DFT results

At the PBEsol + Landauer transport level, the bcc Mo(110)/Mo(110) interface with 7.1 × 10¹⁴ F atoms/cm² between the two sides (listed from the bottom up, close-packed rows parallel) (remark: the same calculation in r2SCAN missed its lab check on sharp joins of pure metals; an idealized interface) shows an areal resistance of 0.710 fΩ m², an electron reflection coefficient R (mean) of 45.9 % and a Landauer conductance per unit cross-sectional area of 0.6460 ×10¹⁵ S/m².